DFT results

- Nb3Se5Cl7 (space group P21/m), (10-1) surface, ending in 3 Se over Cl, from the bulk band edges: HSE electron affinity 4.0 eV
- Ba6SnNb4O18 (space group R-3m), (10-17) surface, ending in half a plane of O over NbO2, 2 O and Nb, from the bulk band edges: r²SCAN electron affinity 1.9 eV
- Ba2SiTe2Se2 (0 0 1) (space group P21/m, no. 11), Ba-terminated, with Te beneath, from the bulk band edges: HSE electron affinity 1.9 eV
- SnGeS3 (0 1 0) (space group P21/c, no. 14), S-terminated, with Sn beneath, from the bulk band edges: r2SCAN+rVV10 electron affinity 4.0 eV
- VNb6Rb2Cl18 (10-11) (space group R-3, no. 148), Cl-terminated, with V beneath, from the bulk band edges: HSE electron affinity 4.1 eV
- C24H24Cl6Cu2N4O8 (0 0 1) (space group P-1, no. 2), terminated by H (out of CuO2H3), with C, N, H (out of CH), CCl, half a layer of H and N beneath, from the bulk band edges: r2SCAN+rVV10 electron affinity 3.8 eV
- CrSrF6 (1 1 -1) (space group C2/m, no. 12), terminated by 2 F, with SrCrF2 beneath, from the bulk band edges: HSE electron affinity 6.9 eV
- Ga7InO12 (1 1 0) (space group P-1, no. 2), terminated by 3 O, with InGa3O5 beneath, from the bulk band edges: r²SCAN electron affinity 4.3 eV
- AuV2S4 (space group Imm2), (031) surface, ending in V over S and Au, from the bulk band edges: r²SCAN electron affinity 5.1 eV
- Ba3MoO6 (space group C2/m), (11-1) surface, ending in O over Ba, from the bulk band edges: HSE electron affinity 1.3 eV
- Ca3NiMnO6 (space group R-3c), (02-21) surface, ending in O over CaNiO (out of CaNiO2) and O, from the bulk band edges: HSE electron affinity 2.2 eV
- ZrCl4 (1 0 0) (space group P2/c, no. 13), Cl-terminated, with Cl and Zr beneath, from the bulk band edges: r2SCAN+rVV10 electron affinity 4.3 eV
- ZnBaF4 (1 0 0) (space group Cmc21, no. 36), ZnBaF4-terminated, with ZnBaF4 beneath, from the bulk band edges: r²SCAN electron affinity 1.1 eV
- ternary skutterudite Rh2Ge3Se3 (10-11) (space group R-3, no. 148), terminated by half a layer of Ge2Se2, with GeSe2, Ge, 4 Rh, Ge, GeSe2, Ge2Se2 and GeSe2 beneath, from the bulk band edges: HSE electron affinity 4.1 eV
- SbS2 (0 0 1) (space group C2/m, no. 12), S-terminated, with Sb beneath, from the bulk band edges: HSE electron affinity 3.7 eV
- alpha-GdB3O6 (1 1 -1), terminated by B (out of BO), with half a layer of O, B, O (out of BO) and O beneath, from the bulk band edges: HSE electron affinity 0.8 eV
- NbBi3O7 (0 0 1) (space group P-1, no. 2), terminated by half a layer of Bi, with O, Bi and O beneath, from the bulk band edges: r²SCAN electron affinity 2.5 eV
- Sn2Zn2SbP3 (0 0 1) (space group C2, no. 5), terminated by half a layer of Sb, with Zn beneath, from the bulk band edges: r2SCAN+rVV10 electron affinity 3.8 eV
- Ba7NbB6O18 (3-2-12) (space group R-3, no. 148), O-terminated, with 2 O beneath, from the bulk band edges: r²SCAN electron affinity 1.9 eV
- Ca3WO6 (space group R-3), (11-20) surface, ending in half a plane of O over 2 Ca, 2 O and Ca, from the bulk band edges: r²SCAN electron affinity 1.3 eV
- beta-NH4LiSO4 (1 1 0) (space group Pna21, no. 33), O-terminated, with 2 H beneath, from the bulk band edges: r²SCAN electron affinity 0.8 eV
- Rb2Se3 (1 1 0) (space group Cmc21, no. 36), Rb-terminated, with Se and Se beneath, from the bulk band edges: r2SCAN+rVV10 electron affinity 3.1 eV
- Ba3Si6O9N4 (10-10) (space group P3, no. 143), O-terminated, with SiO beneath, from the bulk band edges: HSE electron affinity 0.8 eV
- MgNi4O8 (space group R-3m), (10-11) surface, ending in O over O and MgNi2, from the bulk band edges: HSE electron affinity 5.3 eV
- Ga6La4O15 (1 1 0) (space group Ima2, no. 46), terminated by half a layer of Ga, with O beneath, from the bulk band edges: HSE electron affinity 2.2 eV
- MgY2Se4 (1 1 0) (space group Fd-3m, no. 227), terminated by half a layer of YSe2, with YMgSe2 beneath, from the bulk band edges: HSE electron affinity 4.3 eV
- Na4Ge2Se5 (space group P-1), (123) surface, ending in 0.5 Se (out of Na4Se5) over Ge, Na4Se4.5 (out of Na4Se5) and Ge, from the bulk band edges: HSE electron affinity 3.5 eV
- AlGaO3 (0 1 0) (space group Pna21, no. 33), terminated by half a layer of O, with half a layer of O, Al, Ga2AlO3, O, O, Ga2AlO3, Al and 2 O beneath, from the bulk band edges: HSE electron affinity 3.6 eV
- Zn2GeSiAs4 (space group I-4), (001) surface, ending in half a plane of As over ZnSi, from the bulk band edges: HSE electron affinity 4.1 eV
- CrBa2O4 (0 1 1) (space group P21/c, no. 14), O-terminated, with O and Ba beneath, from the bulk band edges: r2SCAN+U electron affinity 1.2 eV
- AgMoO2(PO4) (space group P21/c), (001) surface, ending in Ag (out of AgO2) over half a plane of O, O, 2 O (out of AgO2) and AgMo2OP, from the bulk band edges: HSE electron affinity 4.2 eV
- FeC6H2O4N2·2H2O (1 1 0) (space group P-1, no. 2), terminated by 2 H, with O and FeC6H2O4N2 beneath, from the bulk band edges: HSE electron affinity 3.2 eV